Calculated properties

Task: estimate the r²SCAN result for the (10-10) surface of Hf2ZrNi9 [P63/mmc] (no spin).
Answer: E_surf 2.41 J/m^2

Task: estimate the r²SCAN+rVV10 result for BiNbSb2Te6 [P312, No. 149].
Answer: ρ_calc 6.83 g cm⁻³, decomposition energy ΔE_d (compound minus competing phases) 56 meV atom⁻¹, energy of cohesion 3.23 eV/atom and DOS at the Fermi level 0.10 per eV per atom

Q: What does HSE06 give for Sr5Be10Sc4O21 [Imm2]?
A: The calculated bandgap is 2.92 eV.

Q: What does r²SCAN give for LuNbO3 [Immm, No. 71]?
A: The calculated bandgap is 0.07 eV.

Q: What does r²SCAN give for LaNiB [P63/mmc, No. 194]?
A: The ρ_calc is 6.97 g cm⁻³, the decomposition energy ΔE_d (compound minus competing phases) is 206 meV atom⁻¹, the energy of cohesion is 5.15 eV/atom and the DOS at the Fermi level is 0.73 per eV per atom.

Task: estimate the r²SCAN result for MgTaO [P-3m1, No. 164].
Answer: atomic volume 13.1 Å3/atom

Q: What does r²SCAN give for CaPtH6 [F-43m]?
A: The ρ_calc is 4.48 g cm⁻³ and the energy of cohesion is 3.20 eV/atom.

Q: What does r²SCAN+U give for K2Ba2Cu5Ti5F36 [P-1]?
A: The ρ_calc is 3.07 g cm⁻³.